Simulation summary

Within DFT-r2SCAN, RbHf2Zr2N5 in R3m is found to have a magnetic moment of 0.00 Bohr magnetons per atom. AlHI2 in P21 was studied in r2SCAN+rVV10, where its magnetic moment equals 0.00 Bohr magnetons per atom. tetragonal HfTaCuGe₃Se in P4/nmm, #129 was studied in DFT-r2SCAN, where its magnetic moment equals 0.00 Bohr magnetons per atom. cubic Cu₆SnWSe₈ in F4̄3m, #216 was studied in r2SCAN+rVV10, where its magnetic moment equals 0.00 Bohr magnetons per atom. Within DFT-HSE06, rhombohedral scandium carbodiimide in R3̄c, #167 is found to have a magnetic moment of 0.00 Bohr magnetons per atom. Within r2SCAN+rVV10, tetragonal MgCdZn₂Te₄ in I4̄2m, #121 is found to have a magnetic moment of 0.00 Bohr magnetons per atom. rhombohedral Al₂SiC in R3̄m, #166 was studied in DFT-r2SCAN, where its magnetic moment equals 0.00 Bohr magnetons per atom. Within DFT-r2SCAN, triclinic NiHf₂S₄ in P1̄, #2 is found to have a magnetic moment of 0.00 Bohr magnetons per atom.